optB86b-vdW run on Mn2P [I4/mcm, #140] finished: density of states within about 0.2 eV of the Fermi level = 1.204 states/eV per atom
PBEsol run on PtNiCu6 [P4/mmm, #123] finished: density of states within about 0.2 eV of the Fermi level = 0.544 states/eV per atom, shear modulus (Hill average) = 58.56 GPa, Young's modulus (Hill average) = 159.4 GPa, elastic constant C11 = 233.4 GPa, elastic constant C12 = 167.2 GPa, elastic constant C13 = 173.4 GPa
r²SCAN run on Ni2Si3 [P63/mmc, #194] finished: density of states within about 0.2 eV of the Fermi level = 0.266 states/eV per atom
LDA run on Ba2ScZrO6 [Fm-3m] finished: density of states within about 0.2 eV of the Fermi level = 0.730 states/eV per atom
r²SCAN-L run on CaAg2In [Fm-3m] finished: density of states within about 0.2 eV of the Fermi level = 0.437 states/eV per atom, mean Fermi velocity = 7.985 10⁵ m/s
MS0 run on Ca2AgIn [P4/mmm, #123] finished: density of states within about 0.2 eV of the Fermi level = 0.621 states/eV per atom
HSE06 run on Cu2In [Cmcm, #63], at 2 GPa finished: density of states within about 0.2 eV of the Fermi level = 0.234 states/eV per atom
PBEsol run on HfAu2 [I4/mmm, #139] finished: density of states within about 0.2 eV of the Fermi level = 0.481 states/eV per atom, mean Fermi velocity = 3.067 10⁵ m/s
SCAN+rVV10 run on CSi3 [P-6m2] finished: density of states within about 0.2 eV of the Fermi level = 0.132 states/eV per atom
OFR2 run on hexagonal Mn3Ge, -0.75% uniaxial strain along [0001] finished: density of states within about 0.2 eV of the Fermi level = 0.610 states/eV per atom, spin polarisation near the Fermi level = -20.32 %, largest spin moment on one atom = 3.179 μB [measured: unstrained Mn3Ge (hexagonal, P63/mmc): ordered moment 2 μB (for Mn, neutron diffraction)]
PBEsol+SOC run on Cd3Ir2Ag [P4/mmm, #123] finished: density of states within about 0.2 eV of the Fermi level = 0.441 states/eV per atom
HSE06 run on BaLaAu2Zn2 [P-3m1, #164] finished: density of states within about 0.2 eV of the Fermi level = 0.521 states/eV per atom, shear modulus (Hill average) = 13.39 GPa, Young's modulus (Hill average) = 36.90 GPa, elastic constant C11 = 82.55 GPa, elastic constant C12 = 55.56 GPa, elastic constant C13 = 32.72 GPa